Calculated properties

We ran PBEsol on CsPbI2Cl [Pmn21] and found that its energy of mixing from CsPbI3 and CsPbCl3 in the Pnma structure is 10.35 meV/atom.